Calculated properties

Q: What does PBE give for InSr2SbN4 in C2/m ((001) plane strained biaxially by -1.5%)?
A: The longest distance from In to its first shell of neighbours is 2.431 Å and the strain normal to the (001) plane is 1.189 %.

Q: What does SCAN give for RuZrSr2O6 in I4/m (uniaxial strain ε = +3.6% along [100])?
A: The net magnetic moment is 0.20 μB per atom.

Q: What does rev-vdW-DF2 give for FeSnN2 in P3m1?
A: The formation energy is 0.23 eV per atom.

Q: What does PBEsol give for Nb2LiKO6 in R32?
A: The hole mass (harmonic mean over directions) is 1.960 m_e.

Q: What does GFN1-xTB (tight binding) give for Co3NiSi8 in Cmmm ((010) plane strained biaxially by +1.6%)?
A: The volume is 14.0 Å³ per atom.

Q: What does PBEsol give for NiCo2Fe in C2/m?
A: The net magnetic moment is 1.63 μB per atom.

Q: What does LDA give for Al2RhIr in P4/mmm ((001) plane strained biaxially by +2%) (remark: without LO-TO splitting)?
A: The highest zone-center phonon frequency is 425 cm⁻¹.

Task: estimate the SevenNet-l3i5 (machine-learned potential) result for B2 ScRu.
Answer: longitudinal speed of sound in a polycrystal 5.196 km/s, transverse speed of sound in a polycrystal 2.388 km/s and elastic Debye temperature 314.0 K